Crystal, Space group, Functional, Bulk modulus B_0 [GPa]
BaAl2S4, Cccm, r2SCAN, 36